monoclinic HfO2 in P21/c, complex of silicon at the hafnium position and zirconium at the hafnium position (Si_Hf–Zr_Hf), charge +1, spin 1/2, about C1 symmetry, nucleus: Hf with 7 O at 2.05 to 2.23 Å, 2.18 Å from the atom with the most spin / HSE06 hybrid DFT (remark: the isotropic part lacks core polarization) / isotropic component of the ¹⁷⁷Hf hyperfine tensor: -8.71 MHz / dipolar ¹⁷⁷Hf hyperfine coupling constant T (A∥ = a_iso + 2T): 0.27 MHz
HfO4Zr in Pc, complex of fluorine at the oxygen position and strontium at the hafnium position (F_O–Sr_Hf), polar orthorhombic phase, Hf and Zr in alternate (001) planes, charge 0, spin 1/2, on the O site with 2 Hf and 1 Zr at a mean 2.11 Å, about C1 symmetry, nucleus: Hf with 7 O at 2.09 to 2.19 Å, 2.12 Å from the atom with the most spin / DD-PBE0 on HSE06 geometries (remark: this charge is never the stable one; the defect's images may have set the spin's place; the isotropic part lacks core polarization) / isotropic component of the ¹⁷⁷Hf hyperfine tensor: -14.2 MHz / dipolar ¹⁷⁷Hf hyperfine coupling constant T (A∥ = a_iso + 2T): -0.43 MHz
HfSiO4 in I41/amd, Si on Hf's site next to a vacancy of O, charge +1, spin 1/2, about Cs symmetry, nucleus: Hf with 8 O at 2.10 to 2.28 Å, 3.65 Å from the atom with the most spin / HSE06 hybrid DFT (remark: this charge is never the stable one; the isotropic part lacks core polarization) / isotropic component of the ¹⁷⁷Hf hyperfine tensor: 30.0 MHz / dipolar ¹⁷⁷Hf hyperfine coupling constant T (A∥ = a_iso + 2T): 2.25 MHz